First-principles data

Within r2SCAN, Cd5ZnS3Se3 [P3m1] (-0.5% biaxial strain in the (0001) plane) is found to have a calculated band gap of 1.12 eV.